{"formula": "Ni5Ga2Sb", "sg": "I4/mmm", "case": "neutral vacancy on the Sb sublattice (V(Sb)), 32 atoms per supercell", "xc": "r2SCAN", "density of states within about 0.4 eV of the Fermi energy [states/eV per atom]": 0.655}
{"formula": "FeIn2Se4", "sg": "I-42m", "case": "Li substituting for Fe, 1 in 5", "xc": "PBEsol", "density of states within about 0.4 eV of the Fermi energy [states/eV per atom]": 0.295, "degree of spin polarisation around EF [%]": -82.37, "net spin magnetisation per cell [μ_B]": 17, "largest single-site spin moment (m_max) [μ_B]": 3.263}
{"formula": "Sc7CBr12", "sg": "R3", "xc": "HSE06", "remark": "doubtful: the cells may differ in a second way, such as a distortion that only some of them made, so their differences needn't come from the stated change", "density of states within about 0.4 eV of the Fermi energy [states/eV per atom]": 0.300}
{"formula": "Mo5Cr4", "sg": "I4/mmm", "case": "W-on-Mo substitution (W(Mo)) (14-fold site), 10% W substitution", "xc": "r2SCAN", "density of states within about 0.4 eV of the Fermi energy [states/eV per atom]": 0.683}